Calculated properties

[LDA] SnPbO₃ in Amm2, under biaxial strain of -3.6% in the (001) plane: effective mass of electrons = 0.30 m0
[rev-vdW-DF2] HfPtS4 in P2/m, -3.6% biaxial strain in the (100) plane, other dimensions held (remark: doubtful): effective mass of electrons = 0.61 m0
[LDA] W₂Mo₂S₃Te₅ in Pm, +1.5% uniaxial deformation along [100], cell otherwise fixed: effective mass of electrons = 0.64 m0
[PBE] alpha-LiAlO2 in R-3m: effective mass of electrons = 0.50 m0